Computed values

When PbSn5S6 (C2/m, No. 12) is calculated with PET-OMAD-S (machine-learned potential) (remark: without LO-TO splitting), the maximum zone-center phonon frequency (no LO-TO splitting) is 220 1/cm. We ran HSE06 on K3RbCl8F4 (I4/mmm, No. 139) and found that its lattice parameter a is 7.680 Å, its c-axis lattice parameter is 14.08 Å, its calculated density is 2.249 g/cm^3 and its average nearest-neighbor distance is 2.312 Å. We ran r2SCAN on MgCuZn2Se4 (I-42m, No. 121) and found that its average volume per atom is 23.0 A^3/atom. We ran LDA on Sr4GeS5 (I4/m, No. 87) and found that its computed energy band gap is 1.89 eV. We ran HSE12s on MoCo3B2 (P6/mmm, No. 191) (fixed NbCo3B2 cell) and found that its spin polarisation of the electronic states near the Fermi level is 19.84 % and its maximum site-projected spin moment is 1.833 μ_B. We ran PBEsol+DMFT on cubic SrVO3 (Pm-3m) and found that its maximum dynamically screened moment of a d shell in the paramagnetic state is 0.398 μ_B, its max. d-shell μ_inst is 1.577 μ_B and its quasiparticle mass enhancement factor m*/m_b is 1.631. When Pt6Ag2Zn (Fmmm, No. 69) (+3.6% biaxial strain parallel to (001), zero out-of-plane strain) is calculated with r²SCAN+SOC, the density of states within about 0.2 eV of the Fermi energy is 0.873 states/eV per atom. We ran PET-MAD-S 1.6+D3(BJ) (machine-learned potential) on Sn3ZrS4Se4 (P2/m, No. 10) and found that its average volume per atom is 24.6 A^3/atom. When a 2D sheet of Ga4TeSeS2 (uniaxial strain ε_xx = -0.75%, x ∥ shortest lattice vector) is calculated with LDA, the computed energy band gap is 1.50 eV. When ZrPt2SSe5 (P3m1, No. 156) is calculated with MN12-SX, the computed energy band gap is 0.63 eV. We ran mBEEF on MoCu3 (P6_3/mmc, No. 194) (remark: doubtful: it includes the strain energy of another functional's geometry) and found that its total-energy difference E − E_Pmmn is 0.11 meV per atom. When YbGa2P2 (P-3m1, No. 164) is calculated with MACE-MPA-0 (machine-learned potential), the softest optical mode frequency at q = 0 (negative if unstable) is 95.10 1/cm. We ran PBEsol on MgZn4Se2Te3 (R3m, No. 160) and found that its average volume per atom is 26.6 A^3/atom. We ran r2SCAN on GaAl5P5As (P3m1) and found that its hole effective mass m_h* harmonically averaged over directions is 0.394 mₑ. We ran TPSS on Hf2Si (I4/mcm, No. 140) and found that its density of states within about 0.2 eV of the Fermi energy is 0.388 states/eV per atom. We ran PBEsol on Hf4FeCu3 (Pmmm) and found that its formation energy per atom is -0.18 eV per atom. When La2YMn4Sn4 (Immm, No. 71) is calculated with SevenNet-0 (machine-learned potential) (remark: not the ground state), the average volume per atom is 23.6 A^3/atom. When Sr5CaLi4 (P4/mmm, No. 123) is calculated with PET-OMat-S (machine-learned potential), the formation energy per atom is 0.03 eV per atom. When BTe3O3F15 (P6_3/m, No. 176) (-1.5% isotropic strain within the (0001) plane) is calculated with r2SCAN, the computed energy band gap is 5.28 eV. We ran PET-MAD-S 1.6 (machine-learned potential) on In3BP4 (Imm2, No. 44) and found that its average volume per atom is 22.8 A^3/atom. When C12H14N4O6Zn (P-1, No. 2) is calculated with GW (G₀W₀@HSE06), the computed energy band gap is 5.81 eV. When FePd6Ni (P4/mmm, No. 123) is calculated with PBEsol+SOC, the density of states within about 0.2 eV of the Fermi energy is 1.271 states/eV per atom, the maximum site-projected spin moment is 3.212 μ_B and the max. abs. orbital moment on a single atom is 0.105 μ_B. We ran PBEsol on Co7Pb (I4/mmm, No. 139) and found that its average volume per atom is 11.8 A^3/atom. We ran LDA on Zr2Pt2Te3Se5 (Pm, No. 6) (uniaxial strain ∥ [010]: -0.8%) and found that its density of states within about 0.4 eV of the Fermi energy is 0.226 states/eV per atom.